First-principles data

We ran r2SCAN meta-GGA on YF3 [P63cm] (remark: signs depend on the cell's orientation) and found that its second-order NLO tensor element d33 is 0.02 pm/V and its second-order NLO tensor element d31 is -0.01 pm/V.